{"formula": "clean Rh(111) surface after uptake of 8.0 F atoms/nm²", "case": "0.75 nm² supercell", "xc": "r²SCAN+rVV10", "remark": "r2SCAN+rVV10's magnetism here may be an artefact", "broken backbonds per supercell": 0}